Calculated properties

| Formula | Symmetry | Case | Method | Result |
|---|---|---|---|---|
| m-ZrO2 | - | silicon-niobium pair (Si_Zr–Nb_Zr), q = -1, point group C1 | RPBE at r²SCAN's lattice | interatomic distance d_Si–O from the defect Si, averaged over 4 adjacent O atoms 1.689 Å |
| β-Ga2O3 | C2/m | silicon-for-gallium substitution, +1 charge state, 4-fold coordinated Ga site, Cs symmetry | r2SCAN meta-GGA | interatomic distance d_Si–O from the defect Si, averaged over 4 adjacent O atoms 1.653 Å; total spin magnetic moment 0 Bohr magnetons |
| InGaZnO4 (indium gallium zinc oxide) | P2/m | vacancy-silicon pair (V_O–Si_Ga), row-ordered Ga/Zn, charge state +1, C1 symmetry (close to Cs) | HSE06 at r²SCAN's lattice | interatomic distance d_Si–O from the defect Si, averaged over 4 adjacent O atoms 1.645 Å |
| monoclinic HfO2 | P2_1/c | silicon-silicon pair (Si_Hf–Si_Hf), q = -2, point group C1 | PBEsol at r²SCAN's lattice | average distance to 4 neighbouring O atoms from the defect Si whose closest O is nearer 1.691 Å; mean Si–O distance over 3 neighbors of the defect Si with the longer nearest-O distance 1.796 Å |